DFT results

We ran r²SCAN-D4//ωB97X-D3(BJ) on gaseous MoCl3Br (name: bromotrichloromolybdenum) (remark: the singlet is spin-contaminated, so the true gap is probably about twice this) and found that its ΔE_elec(singlet − triplet) is 0.41 eV.

When gaseous AsO⁻ (triplet, anion of: arsenic monoxide) is calculated with PBE0-D3(BJ)//ωB97X-D3(BJ) (remark: the singlet is spin-contaminated, so the true gap is probably about twice this), the ΔE_elec(singlet − triplet) is 0.24 eV.